Computed values

formula	symmetry	functional	size of the I NMR quadrupolar coupling CQ [MHz]	I NQR frequency ν_NQR (highest line) [MHz]	Vzz at the Br nucleus [×10²¹ V/m²]	asymmetry parameter η of the Br EFG tensor	size of the Br NMR quadrupolar coupling CQ [MHz]	Br NQR frequency ν_NQR (highest line) [MHz]
Cs₂PuI₂Br₄	No. 12	r2SCAN+U	302	90.3	9.06	0.16	67.7	34.0